Simulation summary

We ran HSE06+SOC on substitutional Al on Si site 5 (6 Ti and 2 Si neighbors) in the film of the amorphous Ti$_{0.62}$Si$_{0.38}$/Si contact (sample 1) and found that its bulk-to-site segregation energy is -1.04 eV and its shift in the Schottky barrier for electrons is 0.041 eV.
We ran BEEF-vdW (VASP, free layers: 3, k points: 12, layers: 6, spin orbit: False) on an O adlayer on a monolayer Ru film on Ir(111) under an imposed strain of +7.5% and found that its O adsorption energy at 1/4 ML coverage is -3.13 eV and its perpendicular O vibrational frequency at 1/4 ML is 388 cm-1.
We ran r²SCAN (VASP, relaxed, arrangements: 3, force limit: 0.015) on the Si hop via Si1+–O–Si4+ at the (111) Si/SiO$_2$ interface (model A, across 17, θ_Si–O–Si = 139°) and found that its E$_{form}$ vs. the atom in crystalline Si is 3.41 eV.
We ran r²SCAN (our DFT code, on a learned potential's structure, mesh ang: 32) on a (11-21) grain boundary in Ru with O in hole 1 and found that its GB segregation energy E$_{seg}$ per defect is -0.77 eV.
When O/Cu(111) at +9% strain is calculated with the mean of r²SCAN and BEEF-vdW, the O adsorption energy at 1/4 ML coverage is -2.02 eV, the adsorption energy of oxygen on increasing the coverage from 1/4 to 1/2 ML is -0.97 eV, the differential adsorption energy of oxygen on going from 1/2 to 1 monolayer is 0.43 eV, the change in work function at a coverage of 1/4 monolayer is 0.90 eV and the energy to exchange the top two layers with adsorbed oxygen is 0.00 eV/atom.
We ran r²SCAN on the boron interstitial at site 3 (1 Ti, 2 Ge and 1 Si neighbours) in an amorphous Ti$_{0.50}$(Si,Ge)0.50 contact layer on Si$_{0.5}$Ge$_{0.5}$ (sample 4) and found that its volume change on adding the dopant is 10.1 Å³, its energy left over after taking out the dopant atom is 0.00081 eV and its absolute residual ΔV after dopant removal is 0.097 Å³.
When a Σ = 3 (111) boundary in copper with oxygen occupying interstice 1 (3-fold cell) is calculated with r²SCAN (our DFT code, on a learned potential's structure, mesh ang: 28, transmission mesh ang: 130), the area-specific resistance is 1.488 fΩ m².
We ran PET-MAD (a learned potential) on oxygen on Rh_ML/Ru(0001) exposed to 10 L O$_2$ at 450 K and found that its incremental adsorption energy per atom for the last O atoms is -1.76 eV and its ⟨E$_{ads}$(O)⟩ is -2.37 eV.
We ran r²SCAN (our DFT code, on VASP's structure, k points: 4) on the Sb-doped a-Mo$_{0.33}$Si$_{0.67}$/Si contact (sample 2, dopant on Si site 4 in plane 2, with 4 Si neighbors) and found that its bulk-to-site segregation energy is -0.86 eV and its shift in the Schottky barrier for electrons is -0.255 eV.
We ran HSE06 (our DFT code, free layers: 2, k points: 12, layers: 4) on oxygen on Co(0001) at -3.5% strain and found that its O adsorption energy at 1/4 ML coverage is -2.32 eV and its change in work function at a coverage of 1/4 monolayer is 0.75 eV.
We ran HSE06+SOC on a substitutional boron impurity at the amorphous-Zr$_{0.50}$Si$_{0.50}$-on-Si contact (sample 3, atomic plane 1, Si site 2, first shell of 1 Zr and 3 Si) and found that its bulk-to-site segregation energy is -0.53 eV and its shift in the Schottky barrier for electrons is 0.139 eV.
When P substituting for Si in atomic plane 3 of the interface between amorphous Ti$_{0.50}$(Si,Ge)0.50 and Si$_{0.5}$Ge$_{0.5}$ (site 1, coordinated by 3 Ge and 1 Si, sample 7) is calculated with HSE06+SOC, the bulk-to-site segregation energy is -0.7 eV and the shift in the Schottky barrier for electrons is -0.950 eV.
We ran LDA (CP2K, on a learned potential's structure) on a Σ19(331) iridium grain boundary containing an interstitial oxygen impurity at site 1 and found that its area-specific resistance is 0.746 fΩ m².
We ran MP2 (Psi4, basis: jun-cc-pV(Q+d)Z) on the oxidative addition of the H$_3$Si–NH$_2$ bond to GeH(OH) and found that its E(separated reactants) − E(complex) is 55.26 kJ/mol.
We ran BEEF-vdW (VASP) on O$_2$ on Ta(110) with 3/4 ML O* and found that its E$_a$ for O$_2$ dissociation is 0.00 eV, its O$_2$ dissociative chemisorption energy is -7.22 eV and its work function prior to adsorption of O$_2$ is 5.64 eV.
When the insertion of SiFCl into H3Si-NH2 is calculated with CCSD(T) at the basis limit, the E(TS) − E(separated reactants) for insertion is 15.13 kJ/mol and the ΔE of reaction is -163.27 kJ/mol.